formula  space group  system  method  remark  calculated largest eigenvalue gap in the neighborhood of the Fermi level [eV]  calculated gap between the highest occupied and lowest unoccupied levels [eV]
LaCN2F  Cmcm  As substituting for N, 1 in 20  DFT (r2SCAN)  doubtful: the cell isn't fully relaxed  2.521  2.521